Computed values

Formula; Symmetry; Case; Method; Remark; Result; experiment
Na2AlNiO4; P2/m, No. 10; P = 4 GPa; DFT (r2SCAN); not the ground state; "longest distance from Ni to its first shell of neighbours 2.006 Å; change in volume -2.591 %"; -
NiCuIn2; P-6m2, No. 187; -; PET-OMat-S (machine-learned potential); -; formation energy 0.1 eV per atom; -
Mg3HfTi2Ag6; Cmmm, No. 65; +2% uniaxial strain parallel to [100]; SCAN; -; magnetic moment 0.3 μB per atom; -
Pb5Mg2Se2Te5; R3m, No. 160; under biaxial strain of +0.5% in the (0001) plane; hybrid DFT (HSE06); -; computed band gap 0.9 eV; -
CsNa2TaSe3O; Cm, No. 8; -; hybrid DFT (HSE06); -; computed smallest direct gap 3.417 eV; -
Li4Cl2IBr; I-4, No. 82; -; DFT (LDA); doubtful; hole mass (harmonic mean over directions) 1.701 m_e; -
Hg3Zn2S5; R3m; +2% biaxial strain in the (11-20) plane; Stillinger-Weber (force field); -; "energy relative to the unstrained cell 6.614 meV/atom; mean in-plane stress, positive in tension 2.222 GPa"; -
Ti3SiC; Pm-3m, No. 221; -; DFT (r2SCAN); -; formation energy -0.7 eV per atom; -
Zn3P2O8; P-1, No. 2; -; B3PW91; -; computed band gap 5.5 eV; -
orthorhombic yttrium chromite; -; -0.8% uniaxial strain parallel to [100]; hybrid DFT (HSE06); not the ground state; magnetic moment 0.6 μB per atom; -
Au3Ge; P63/mmc, No. 194; -; PET-OMat-S (machine-learned potential); -; volume 18 Å³ per atom; -
Ga3AlPSb3; R3m, No. 160; under biaxial strain of +1% in the (0001) plane; r²SCAN+D3(BJ); -; density of states within about 0.2 eV of the Fermi level 0.034 states/eV per atom; -
CoCu; P-3m1, No. 164; -; PET-OMat-S (machine-learned potential); -; volume 11 Å³ per atom; -
LiSbO2; P4/nmm, No. 129; -; HSE06+D3; -; "onset of strong absorption (10 per μm) 1.766 eV; reflectance at 589 nm 16.76 %; refractive index at 589 nm 2.361; extinction coefficient at 589 nm 0.220; refractive index at 193 nm 1.762; extinction coefficient at 193 nm 1.394"; -
Pd2AuMg; P42/mmc; +0.5% uniaxial strain along [110]; PET-MAD-S 1.6 (machine-learned potential); -; "energy relative to the unstrained cell 0.125 meV/atom; uniaxial stress, positive in tension 0.475 GPa"; -
Mg2HgZnSe3S; Cm, No. 8; -; MACE-MPA-0 (machine-learned potential); -; volume 26 Å³ per atom; -
CBr4 (carbon tetrabromide); I-42m, No. 121; P = 2 GPa; HSE06+BSE; -; "binding energy of the lowest direct exciton 1.355 eV; refractive index at 589 nm with excitons 2.096"; CBr4 (monoclinic, C2/c) at ambient pressure: refractive index 1.71 (at 589 nm, least principal value)
LaLiCu2Ni2; P-3m1; +2% biaxial strain in the (10-10) plane, other dimensions held; DFT (r2SCAN); -; "mean distance to the nearest neighbour 2.521 Å; shortest distance from La to its first shell of neighbours 3.022 Å; longest distance from La to its first shell of neighbours 3.387 Å"; -
GaNF; C2/m, No. 12; -; hybrid DFT (HSE06); -; computed smallest direct gap 4.091 eV; -
AgAu7CuSn2; Cm, No. 8; -2.25% uniaxial strain parallel to [100]; DFT (PBEsol); -; volume 18 Å³ per atom; -
AgScF4; P4/mmm, No. 123; -; DFT (r2SCAN); -; median energy of the optical transitions 9.778 eV; -
CaReSb2; P4/nmm, No. 129; cell parameters taken from CaMnSb2; DFT (r2SCAN); -; density of states within about 0.2 eV of the Fermi level 0.603 states/eV per atom; -
AlB3N2As2; Pmm2, No. 25; -; PET-MAD-S 1.6+D3(BJ) (machine-learned potential); -; lowest optical phonon at the zone centre (negative if imaginary) -416.8 cm⁻¹; -
Mg2Cd3ZnO6; P2/m, No. 10; -; SevenNet-0 (machine-learned potential); -; formation energy -1.6 eV per atom; -
TiNbSi4; F222; -3.6% uniaxial strain along [010]; DFT (PBEsol); -; "density of states within about 0.2 eV of the Fermi level 0.259 states/eV per atom; energy relative to the unstrained cell 21.19 meV/atom; uniaxial stress, positive in tension -13.72 GPa"; -
AlInCr2O8; P-3m1, No. 164; -; DFT (r2SCAN); doubtful; electron effective mass 1.43 electron masses; -
Al2B5N4P3; Imm2; -; DFT (PBEsol); -; volume 9 Å³ per atom; -
MgZrO3 (magnesium zirconate); P4mm, No. 99; -; DFT (r2SCAN); -; volume 14 Å³ per atom; -
PoSe2; R-3m, No. 166; +3% uniaxial strain parallel to [1-100]; r²SCAN+rVV10; -; volume 30 Å³ per atom; -
NiPd5Si3; I-4m2; -; PET-OMat-S (machine-learned potential); -; "elastic constant C44 39.96 GPa; Poisson's ratio (Hill average) 0.393; longitudinal speed of sound in a polycrystal 4.971 km/s; transverse speed of sound in a polycrystal 2.090 km/s; elastic Debye temperature 284.4 K"; -
PbAgTeF; P4/nmm; -; DFT (r2SCAN); -; volume 23 Å³ per atom; -
NiIrCu6; P4/mmm, No. 123; under biaxial strain of +2% in the (001) plane; PET-OMat-S (machine-learned potential); -; volume 12 Å³ per atom; -